Calculated properties

[PBEsol+DMFT] Fe3Al2Si (P6_3/mmc, #194), (10-10) facet, 8.3 Å thick film: highest long-lived on-site d-electron moment in the paramagnetic (PM) phase = 1.886 Bohr magnetons, largest instantaneous d-electron local moment = 2.304 Bohr magnetons
[PBEsol+DMFT] BaRuSbO6 (P312, #149): highest long-lived on-site d-electron moment in the paramagnetic (PM) phase = 2.415 Bohr magnetons, largest instantaneous d-electron local moment = 2.723 Bohr magnetons
[PBEsol+DMFT] Nb4VSn2 (R-3m, #166): highest long-lived on-site d-electron moment in the paramagnetic (PM) phase = 1.185 Bohr magnetons, largest instantaneous d-electron local moment = 2.230 Bohr magnetons, quasiparticle mass enhancement = 1.777
[PBEsol+DMFT] Rh5Ni4 (I4/mmm, #139): highest long-lived on-site d-electron moment in the paramagnetic (PM) phase = 0.218 Bohr magnetons, largest instantaneous d-electron local moment = 1.286 Bohr magnetons, quasiparticle mass enhancement = 1.529